rhombohedral NaNbN2 [No. 166], uniaxial strain ∥ [1-100]: +1% | r²SCAN | average transverse strain: -0.175 %
BiTeI, atomically thin sheet | r²SCAN (remark: doubtful) | CBM depth below vacuum: 4.02 eV
Mg2AgSn2 [I41/amd] | PBE | formation energy: -0.07 eV/atom
CdI2-type MgI2, under biaxial strain of +1.2% in the (0001) plane | CHGNet 0.3.0+D3(BJ) (machine-learned potential) (remark: without LO-TO splitting) | top zone-centre optical mode: 108 1/cm
monoclinic NaFeO2 [No. 12], under biaxial strain of +1% in the (100) plane | HSE06 | calculated electronic band gap: 2.83 eV
hexagonal TaMoS2Se2 [No. 187], under biaxial strain of -3% in the (0001) plane | RPBE | electronic density of states near the Fermi level (within about 0.2 eV): 0.581 states/eV per atom
PdAu [R-3m] | PBE (remark: doubtful) | electronic density of states near the Fermi level (within about 0.2 eV): 0.678 states/eV per atom
CuSiSb2 [P4/mmm] | rSCAN (remark: doubtful) | ⟨v_F⟩: 10.58 10⁵ m/s